DFT results

## ZnAlPSe (Pmn2₁)
r²SCAN+rVV10 results
density: 3.94 g/cm³
energy above competing phases: 5 meV/atom
cohesive energy: 3.69 eV/atom

## Zn₂Fe₃CrO₈ (zinc iron chromium oxide) (R3̄m), (011̄2) face
r²SCAN+U results
surface energy: 1.36 J/m²

## Hf-Ru-Cu compound Hf₄RuCu (F4̄3m)
r2SCAN results
volume: 19.0 Å³ per atom

## Cu2CdSnTe3S (Cm)
HSE06 with spin-orbit coupling where it matters, averaged at 300 K, over all directions results
mean hole mass in HSE06: 0.48 mₑ

## pyrochlore Lu2Ge2O7 (Fd-3m)
HSE06 results
strongest infrared line in HSE06: 405 cm⁻¹
strength of the strongest infrared line in HSE06: 5604 km/mol per formula unit
strength per volume of all the infrared lines in HSE06: 74.44 km/mol per Å³
share of the strongest infrared line in the strength of all, in HSE06: 64 %
highest vibration at Γ, without the longitudinal shift, in HSE06: 790 cm⁻¹

## Y₃AlC (yttrium aluminum carbide) (Pm3̄m), (210) face
r²SCAN+rVV10 results
work function: 3.07 eV

## CaAl₂O₄ (calcium aluminum oxide) (P2₁/m)
r2SCAN results
static permittivity: 9.9

## Ti-Cu-In compound TiCuIn (Cmcm)
r2SCAN results
bulk modulus: 110 GPa

## MnFe₁₄Si (manganese iron silicide) (Pm3̄m)
r2SCAN results
shear modulus: 84 GPa
Young's modulus: 216 GPa

## Ag₂SiTe₃ (Imm2), (112) face
r²SCAN+rVV10 results
surface energy: 0.35 J/m²

## Fe5Co3 (Im-3m)
r2SCAN results
bulk modulus: 206 GPa

## MgCdTe₂ (magnesium cadmium telluride) (P4̄m2)
the study of doping limits (r²SCAN+rVV10, against HSE06's band edges) results
n-type doping limit below the conduction-band bottom: 0.04 eV
p-type doping limit above the valence-band top: 0.12 eV
lower doping limit: 0.04 eV

## In₅AsP₄ (I4̄)
the study of doping limits (r²SCAN+rVV10, against HSE06's band edges) results
p-type doping limit above the valence-band top: -0.45 eV
n-type doping limit below the conduction-band bottom: -0.911 eV

## Zr-Pt-Al compound Zr₂PtAl₃ (R3̄m), (112̄3) face
r2SCAN results
work function: 4.07 eV

## thortveitite-type Mn₂As₂O₇
a learned potential, on slabs that it relaxed and DFT didn't results
mean surface energy of the equilibrium shape, from slabs that a learned potential relaxed and DFT didn't: 0.74 J/m²
share of the equilibrium shape on its main form of face, from slabs that a learned potential relaxed and DFT didn't: 57 %
flatness of the equilibrium shape, from slabs that a learned potential relaxed and DFT didn't: 1.19
elongation of the equilibrium shape, from slabs that a learned potential relaxed and DFT didn't: 1.266
sphericity of the equilibrium shape, from slabs that a learned potential relaxed and DFT didn't: 0.87

## Ba2TiVS6 (P-3m1), (01-11) surface
r2SCAN results
surface energy: 0.28 J/m²

## HgZn7Sn8As16 (I-4)
HSEsol results
volume: 25.1 Å³ per atom

## Sc2Ni2Sn (P4/mbm)
r2SCAN results
net moment: 0.00 μB per atom

## Cu2GeTeS2 (Imm2)
DD-r²SCANH with spin-orbit coupling results
excess of the least direct gap over the band gap by DD-r2SCANH: 0.16 eV

## Fe₇PtSe₁₆ (iron platinum selenide) (R3̄)
r2SCAN results
shear modulus: 94 GPa
Young's modulus: 222 GPa

## Sr3Ga4O9 (P-1)
HSE06 results
least vertical distance from the electrons' band to the next, near its edge, in HSE06, up to 5 eV: 1.98 eV

## Ag₂HgSiSe₄ (I4̄), (001) face
r2SCAN results
remark: may be polar
surface energy: 0.33 J/m²

## V-W-Mo compound V₂W₄Mo₃ (I4/mmm)
r2SCAN results
theoretical band gap: 0.00 eV

## beta-HfNBr (R-3m)
evGW0 from r²SCAN results
least direct gap by evGW0: 3.81 eV

## Ta-Rh compound TaRh (P4/mmm)
PBEsol results
volume: 15.4 Å³ per atom

## Sr-Ca-Pb compound SrCaPb (Pnma), (010) face, atoms: as cut, against: Si
band alignment in G0W0 (on r²SCAN's bands) results
ionisation energy by G0W0: 3.87 eV
electron affinity by G0W0: 3.15 eV
barrier for electrons from silicon by G0W0: 1.47 eV
barrier for holes from silicon by G0W0: -2.06 eV
limiting barrier from silicon by G0W0: -2.06 eV

## Mn-Al compound Mn₂Al (I4/mmm)
r2SCAN results
spin polarisation of the current, negative for the minority spin: 0.00 %
lowest plasma frequency of any direction: 2.82 eV
highest plasma frequency of any direction: 5.84 eV
resistivity times mean free path: 11.4 10⁻¹⁶ Ω m²
resistivity times mean free path, along the best axis: 6.4 10⁻¹⁶ Ω m²
resistivity times mean free path, along the worst axis: 18.7 10⁻¹⁶ Ω m²

## MoTe (molybdenum telluride) (P6₃/m)
r²SCAN+rVV10 results
density: 6.83 g/cm³
energy above competing phases: 14 meV/atom
cohesive energy: 4.49 eV/atom
states at Fermi level: 0.43 per eV per atom

## InF (indium fluoride) (Pbcm), (001) face
r²SCAN+rVV10 results
surface energy: 0.28 J/m²

## K3V3O8 (P-3m1)
HSE06 results
theoretical least direct gap: 2.75 eV

## Sc₂₃WSe₂₄S₂₄ (P1)
r2SCAN results
volume: 21.2 Å³ per atom

## Ca₇Ir₁₆VO₄₈ (calcium iridium vanadium oxide) (P1)
r2SCAN results
net moment: 0.04 μB per atom